Simulation summary

Cs1 F6 V1 in R-3m / HSE06 hybrid DFT / calculated lowest direct bandgap 5.18 eV / calculated energy gap including spin-orbit interaction 5.06 eV